First-principles data

Sr₂AgAu₃Sn₄ (P4̄m2); DFT-r2SCAN; average atomic basin volume of strontium from Bader analysis 20.5 Å³; average atomic basin volume of silver from Bader analysis 23.0 Å³; average atomic basin volume of gold from Bader analysis 28.9 Å³; average atomic basin volume of tin from Bader analysis 25.2 Å³